Calculated properties

[r2SCAN+D3(BJ)] trigonal HfZrPtS₆ [No. 156]: hole effective mass (harmonic mean over directions) = 1.010 m_0
[r²SCAN] K2CaZnSTe2 [Cm]: hole effective mass (harmonic mean over directions) = 0.777 m_0
[r²SCAN] rhombohedral Al₈As₅Sb₃ [No. 160]: hole effective mass (harmonic mean over directions) = 0.304 m_0
[MS2] rhombohedral Ca₂AuP [No. 160] (remark: doubtful): hole effective mass (harmonic mean over directions) = 0.648 m_0